Calculated properties

formula & symmetry & case & method & remark & result \\
\hline
TiSi & No. 62 & free-standing [010] nanowire (d = 0.45 nm), 4-atom Ti$_{2}$Si$_{2}$ repeat unit & RPBE on rescaled r²SCAN geometries & not checked against measurements & excess energy over the bulk crystal (0 K) 1.754 eV/atom; excess energy per nominal surface area (0 K) 2.12 J/m² \\
monoclinic HfO$_{2}$ & No. 14 & Mn$_\text{Hf}$, ground-state configuration in each charge state & r2SCAN & not checked against measurements & transition level above valence band (-1/-2) 2.44 eV; pressure coefficient of the transition level's height above the valence band (-1/-2) 30 meV/GPa; pressure coefficient of the transition level's depth below the conduction band (-1/-2) -24 meV/GPa \\
*BHCl$_{2}$ → *BCl$_{2}$ + *H over Ru(0001) & - & - & rev-vdW-DF2 & not checked against measurements & reaction energy (each species adsorbed separately) 0.03 eV \\
low-density amorphous InGaZnO$_{4}$ (4.75 g/cm³) & - & O atom (bonded to 1 In and 2 Ga; 2.83 Å from the defect) at an O vacancy (charge 0; the missing O was bonded to 3 In and 1 Ga; nearest metals In at 2.0 Å, Ga at 2.0 Å, In at 2.2 Å, In at 2.5 Å and Zn at 3.5 Å) & HSE06 on r²SCAN geometries & such values missed their lab check; a learned potential made the glass & quadrupole coupling C_Q of ¹⁷O 4.56 MHz \\
second transition state in the aqueous oxidation of the Si-Ge bond of SiH2F-GeH3 (a cluster model of SiGe) by peracetic acid & - & 3 further explicit waters, etchant at 1 mol/L, multistep oxidation; at this point: Si-O forms, Ge-O forms, Si-Ge breaks and O-O breaks & ωB97M-V/SMD//B3LYP-D4 & - & Si-Ge Wiberg bond order (bond to the leaving group) 0.71; intrinsic atomic orbital charge on the central Si 1.05 e; intrinsic atomic orbital charge on the leaving Ge 0.20 e; Si-O Wiberg bond order (forming bond) 0.05 \\
decomposition of adsorbed CH$_{3}$C(CH$_{2}$)(CH$_{3}$)NH$_{2}$ to adsorbed CH$_{3}$C(CH$_{2}$)CH$_{3}$ and adsorbed NH$_{2}$ on the Cu(111) surface & - & - & rev-vdW-DF2 & not checked against measurements & reaction energy (each species adsorbed separately) 0.12 eV \\
thermal ALD of Rh on Rh(111) from Rh(acac)(cod), then N2H4 & - & doses: 10 Pa for 2 s then 100 Pa for 10 s, with 5 s purges, acac: acetylacetonate, cod: 1,5-cyclooctadiene & a mean-field microkinetic model on rev-vdW-DF2 (worse than guessing on published processes) & this model missed its lab check; the model has no sink for the precursor's carbon, so any that stays limits growth; no sign that the precursor is stable; rests on which adsorbates are assumed to crowd each other; the precursor may go on decomposing, so the real window may end far lower; the film may be impure & highest temperature of the ALD window (scanned from 50 to 400 °C) 400 °C \\
solid Al2(C6H14NO)2(Me)4 (C6H14NO has SMILES CNCC(C)(C)C[O-]) & - & crystal of discrete molecules packed in P21/c, 2 f.u. in the primitive cell & rev-vdW-DF2 & - & mean Al-O bond length 1.919 Å; mean Al-C bond length 2.009 Å; mean Al-N bond length 2.194 Å; shortest intermolecular C-H contact 2.46 Å; shortest intermolecular H-H contact 2.04 Å; shortest intermolecular N-H contact 2.83 Å \\
TiO$_{2}$(101) (anatase, clean surface) & - & Br atom (bonded to Ti of the surface; accepting an H bond from O) of reacted HBr (split into Br (on Ti) and H (on O)), coverage 0.86 × 10¹⁴ cm⁻² & HSE06 ΔSCF on r²SCAN+rVV10 geometries & not checked against measurements; other products may be lower & core-level Br 3d5/2 binding-energy shift (relative to Br bonded to H in gaseous HBr) -3.73 eV \\
bare β-Ga2O3(010) & - & surface O atom (bonded to H and 2 Ga; 0.1 Å below the adsorbate-free surface's top heavy atom) beside reacted EtSH (split into C2H5S (on Ga) and H (on O)), coverage 0.73 per nm² & HSE06 ΔSCF on r²SCAN+rVV10 geometries & its lab check passed, but had no case like this; the surface is metastable, as it has a lower form; other products may be lower & core-level O 1s binding energy (from the vacuum level of the adsorbate-free surface, calibrated to one measured line) 538.45 eV; core-level O 1s binding-energy shift (relative to the substrate's own line) 2.16 eV \\
pristine Mo(110) & - & reaction Mo(PhEt)2 → C16H19Mo* + H* (by C-H scission; Mo(PhEt)2 = bis(ethylbenzene)molybdenum) at a full inhibitor layer of ethanol (bound by EtOH → C2H5O* + ½ H2; 5.9 per nm²), supercell area of 1.54 nm² & r²SCAN+rVV10 & an unconfirmed saddle & Bader charge of the reacting C atom at the transition state -0.28 e; Bader charge of the reacting H atom at the transition state -0.17 e \\
diamond cubic Si & No. 227 & Al$_\text{Si}$ & HSE06 & not checked against measurements & highest stable charge 0.00 e; lowest stable charge -1 e \\